hexagonal Al3 Cu1 Ni1 Pd1 Zr3 (space group P-6, hexagonal) / vdW-DF-C09 / E_f -0.62 eV per atom
Cu2MnGeSe3Te (space group Cm) / DFT (PBEsol) (remark: without LO-TO splitting) / highest-frequency Γ mode without LO–TO splitting 240 cm-1
PdMgSn (space group F-43m) / r2SCAN meta-GGA / ρ 6.622 g/cc / average nearest-neighbor distance 2.729 angstrom / lattice parameter a 6.301 angstrom / mean Mg-site bond distance (CN = 4) 2.729 angstrom
LaTiIr2Ga (space group I-4m2) / optB86b-vdW / density of states within about 0.2 eV of the Fermi energy 0.830 states/eV per atom
ScTiAl6 (space group P4/mmm) / r2SCAN meta-GGA / E_f -0.46 eV per atom
V5Zn (space group Cmmm) / PET-MAD-S 1.6 (machine-learned potential) (remark: without LO-TO splitting) / highest-frequency Γ mode without LO–TO splitting 301 cm-1
rhombohedral ordered Ge2.5Si0.5C (space group R3m, rhombohedral) / r2SCAN meta-GGA / softest optical mode frequency at q = 0 (negative if unstable) 66.49 cm-1
orthorhombic Ta2 V3 (space group Fmmm, orthorhombic), pressurized to 4 GPa / rev-vdW-DF2 / density of states within about 0.2 eV of the Fermi energy 1.355 states/eV per atom
tetragonal ordered Sn0.25Ge0.75Se2 (space group P-4, tetragonal) / PET-MAD-S 1.6 (machine-learned potential) / elastic tensor component C44 21.12 GPa / ν_H 0.240 / speed of sound (longitudinal, polycrystalline) 2.775 km s⁻¹ / speed of sound (shear waves, polycrystal) 1.624 km s⁻¹ / Debye temperature derived from elastic moduli 174.6 K
monoclinic S1 Se1 Te2 Zn4 (space group Cm, monoclinic) / N12 / reciprocal of the direction-averaged inverse hole effective mass 0.228 m_0
cubic Cu1 Mg1 Pt1 Sc1 (space group F-43m, cubic) / PET-OMAD-S (machine-learned potential) / K_0 109 GPa
cubic F6 Hf1 Hg1 (space group Fm-3m, cubic) / r2SCAN meta-GGA / softest optical mode frequency at q = 0 (negative if unstable) -33.07 cm-1